Simulation summary

## amorphous InGaZnO4, O atom (bonded to 2 Ga and 1 Zn; 3.90 Å from the defect) at interstitial H (charge -1; as H on metal; nearest metals Zn at 1.8 Å, In at 2.0 Å, Ga at 2.8 Å, Ga at 3.1 Å and In at 3.2 Å)
HSE06 on r2SCAN geometries results
remark: such values missed their lab check; a learned potential made the glass; usually not the lowest form at this charge
¹⁷O quadrupolar coupling constant C_Q: 6.13 MHz